Computed values

[transition-state theory on ωB97M-V//r2SCAN+rVV10] amorphous WO3 slab with a surface OH density of 4.1 per nm², modeling the native oxide on tungsten, reaction O-H* + Si(nPr)(OMe)3 → O-Si(nPr)(OMe)2* + MeOH (Si(nPr)(OMe)3 = trimethoxy(propyl)silane), 1.46 nm² cell, gas at 10 Pa (remark: r2SCAN+rVV10 missed its lab check on sticking probabilities; a higher saddle may lie on the way; an approximate top, which may be no true saddle; one patch of a glass that a learned potential made; with estimated vibrations): Arrhenius Ea of the reaction from the adsorbed state at 250 °C = 0.69 eV, lg(k/s⁻¹) for the reaction starting from the adsorbed state, 250 °C = 4.6, base-10 logarithm of the reverse rate coefficient in s⁻¹ at 250 °C = 1.2, log10 of the reactive uptake coefficient at 250 °C = -4.2
[optB88-vdW//r2SCAN+rVV10] bare copper(111), reaction [C4H9S]* + TiI4 → I* + [C4H9S]TiI3 at a full inhibitor layer of butanethiol (bound by BuSH → C4H9S* + ½ H2; 6.1 per nm²), less one molecule per cell,, 1.48 nm² cell (remark: not checked against measurements; the separated products may be too high): energy of the separated products relative to the separated reactants = -0.04 eV